Task: estimate the transition-state theory on optB88-vdW//r2SCAN+rVV10 (no better than guessing on published processes) result for the initial uptake of MoCl5 after the inhibitor butanal (100 Pa; a layer with a one-molecule gap in each cell wherever it stays) on bare C54-TiSi2(001) versus amorphous SiO2 with 4.1 OH per nm² (precursor at 10 Pa) (remark: r2SCAN+rVV10 missed its lab check on sticking probabilities; first steps on ideal surfaces, not a film's selectivity; one patch of a glass that a learned potential made; the slab has a lower form; this approach missed its lab check on selectivity).
Answer: decades of uptake selectivity, TiSi2(001) over SiO2, at 250 °C 0.0